Computed values

crystal & system & functional & remark & result \\
\hline
dissociation of adsorbed CH$_3$CH(CH$_2$)OH into adsorbed CH$_3$C(CH$_2$)OH and H on Co(0001) & - & RPBE//rev-vdW-DF2 & - & activation barrier from the adsorbed reactant 0.44 eV \\
amorphous Si$_{36}$N$_{22}$C$_{28}$H$_{54}$ (SiCN:H, [H] = 39 at.%) & reaction Si-C + HBr → Si-Br + H-C of one molecule with one Si-C bond, for one representative 1.89 Å Si–C bond, attacked Si coordinated by 3 N and 1 C, leaving C by 2 H and 2 Si, at 107°, 110° and 115° to the breaking bond & r²SCAN+rVV10 & this method missed its lab check on reaction energies; the glass is a bond-switching model; the molecule splits at another bond first & reaction energy (from the free gas and the empty glass, negative if favourable) 0.70 eV \\
wurtzite Al$_{0.67}$Sc$_{0.33}$N with 16.7% La on the cation sublattice & (0001) film, ε$_{xx}$ = ε$_{yy}$ = -1%, single SQS cell (Al$_{24}$Sc$_{16}$La$_8$N$_{48}$), single ferroelectric domain & DFT-PBEsol & not checked against measurements & piezoelectric constant e33 2.04 C/m²; piezoelectric constant e31 -0.76 C/m²; piezoelectric constant e15 -0.61 C/m²; piezoelectric constant e31,f of a clamped film -2.00 C/m² \\
HF-dosed fluorinated α-Al$_2$O$_3$(0001), 15.3 bridging F/nm² before dosing and 5.8 HF/nm² adsorbed & in-plane supercell area: 1.37 nm2 & r²SCAN+rVV10 & a rebuilt layer, which a real surface needn't reach; from a provisional projection & mean H-O ICOHP (added H bonded to 1 O) -9.20 eV; mean H-O bond order ICOBI (added H bonded to 1 O) 0.72 \\
Al at the Ir(111)/3C-SiC(111) coincidence interface with Si-terminated SiC & one solute per 0.77 nm² of interface, lattice-matched at 4:3 surface cells with a 30° twist, mismatch strain of 1.9% and 1.9% taken up by SiC & RPBE & the same calculation in r2SCAN missed its lab check; an idealized interface, with no sites tried inside the SiC; the conductor would break within itself first; includes a transfer of charge that parted faces wouldn't have & Rice-Wang change in the work of separation per solute atom (negative if embrittling) (solute on the SiC fracture surface) 0.40 eV \\
hexagonal lanthanum oxide & substitutional Mn impurity at the La site (MnLa), N↑ − N↓ equivalent to 2 μB at q = +4 and 1 μB at q = +3 & HISS & the spin is unsure; may be a broken-symmetry spin state; such values missed their lab check & relaxation energy (charge +4, from the geometry of charge +3) 1.14 eV; Huang Rhys factor (charge +4, from the geometry of charge +3) 45; effective phonon energy (charge +4, along the +4/+3 configuration coordinate) 21 meV; relaxation energy (charge +3, from the geometry of charge +4) 1.25 eV; Huang Rhys factor (charge +3, from the geometry of charge +4) 45; effective phonon energy (charge +3, along the +4/+3 configuration coordinate) 23 meV \\
In-Ga-Zn oxide (amorphous, 10:1:1 metal atomic ratio) & O atom (bonded to 2 In, 1 Ga and 1 Zn; to 2 In and 1 Ga without the defect; 2.51 Å from the defect) at an O vacancy holding two H (charge +2; as one H on metal and a hydroxyl; the missing O was bonded to 2 In, 1 Ga and 1 Zn; nearest metals In at 2.1 Å, Zn at 2.2 Å, In at 2.2 Å, Ga at 2.4 Å and Ga at 3.7 Å) & HSE06 on r²SCAN geometries & such values missed their lab check; a learned potential made the glass & quadrupole coupling C_Q of ¹⁷O -3.13 MHz \\
glassy SiO$_2$ & one CO2 molecule, one amorphous cell, at its Si9O9 ring bottleneck, nearest atom 2.4 Å from the center in the gas-free matrix, minimum penetrant–matrix distance C–O 2.53 Å & PBE0-D3(BJ) on r²SCAN+rVV10 geometries & not checked against measurements; a learned potential made the glass & barrier to permeation (highest point of the easiest path through the glass, relative to the free gas) -0.03 eV; barrier to diffusion (highest point of the easiest path through the glass, relative to the lowest site) 0.40 eV \\
gaseous SiF(OSiH3) & name: fluoro(siloxo)silicon & ωB97M-V without VV10//ωB97X-D3(BJ) & - & dipole moment 0.81 D \\
tricarbonyl(2,3-dimethylbutadiene)ruthenium adsorbed on bare Ru(0001) & coverage 0.99 per nm², intact & r²SCAN+rVV10 & at best metastable, as a reacted form is lower in r2SCAN+rVV10 & deformation energy of the surface 0.69 eV; deformation energy of the adsorbate 2.89 eV; interaction energy of the deformed adsorbate and surface -7.73 eV; nonlocal dispersion term of the adsorption energy -1.12 eV \\
amorphous SiC:H dielectric whose H atomic fraction is 42% (represented by Si$_{40}$C$_{44}$H$_{60}$) & reaction Si-C + H2 → Si-H + H-C of one molecule with one Si-C bond, at one 1.97 Å bond picked for a low transition state, with the attacked Si bonded to 3 C and 1 Si, and the leaving C to 2 H and 2 Si at angles of 103°, 110° and 130° to the bond, at the transition state & r²SCAN+rVV10 & the glass is a bond-switching model; other bonds change too & imaginary wavenumber with the rest of the glass held still 1233 cm-1; distance from the attacked Si to the leaving C 2.32 Å; distance from the attacked Si to the molecule's attacking H 1.70 Å; distance from the molecule's attacking H to the transferred H 0.95 Å; distance from the leaving C to the transferred H 1.58 Å \\
one Co atom on a free-standing 1H-MoSe$_2$ sheet missing one complete MoSe_6 trigonal prism & - & r²SCAN+rVV10 & not checked against measurements; the empty opening is metastable; the atom falls into the opening, which then holds it; a hop in from further out wasn't calculated; leaving the opening costs more & barrier to pass through the sheet from where it lands 0.00 eV \\
Ba-substituted Ruddlesden-Popper Sr$_3$Ti$_2$O$_7$ (4 Ba on Sr sites per 2 f.u.) & lowest arrangement found, stress-free, space group I4/mmm, the ideal Ruddlesden-Popper cell's axes a ≤ b, single domain at 0 K and fixed strain & DFT (LDA) & the same calculation in r2SCAN+rVV10 missed its lab check; a very soft mode makes the permittivity uncertain along one axis; functionals disagree over twofold along one direction; functionals disagree on whether it's polar & mean static permittivity 730; static permittivity along a 1080; static permittivity along b 1080; static permittivity along c 27.2 \\
SrTiO$_3$ (perovskite, 8 f.u. cell, 4 Ca in place of Sr) & single SQS, (110) film under +2% biaxial strain, space group P1 & HSE06 on r²SCAN+rVV10 geometries & not checked against measurements; for one orientation of the dopants & calculated band gap 3.7 eV \\
a shorted capacitor of polar (Pca21) Hf0.5Zr0.5O2 (001) between Nb(110) electrodes & 8 cation planes thick, ordered alloy, bcc Nb strained to fit the film, abrupt single-domain model, polarization counted from cubic fluorite & RPBE on r²SCAN+rVV10 geometries & not checked against measurements & out-of-plane electric field in the film (negative if it opposes the polarization) -1.1 MV/cm \\
the gas-phase reaction cyclo[CH(CH2CH3)CH2CH2CH2CH2CH2] → cyclo[CH2CH2CH2CH2CH2CH] + C2H5 & - & optB88-vdW//PBE0-D3(BJ) & - & reaction enthalpy at 298 K 342.2 kJ/mol \\